Calculated properties

Formula, Space group, Functional, Total magnetic moment per atom [μ_B/atom]
potassium copper uranium selenide (KCuUSe4), "P21/m, monoclinic", r2SCAN+rVV10, 0.0
CoIrZnGa intermetallic, "F-43m, cubic", r2SCAN, 0.0